With rev-vdW-DF2 on r2SCAN+rVV10 geometries, we obtain for one Ne atom in amorphous sp²-bonded BN (at one cell's lowest site, centred 2.9 Å from the nearest atom of the undisturbed glass, closest contact Ne to B 2.93 Å) (remark: not checked against measurements; the glass is a bond-switching model; bonds of the glass change; counted from a lower form of the glass) an E(host + dissolved gas) − E(host) − E(free gas) of -0.09 eV.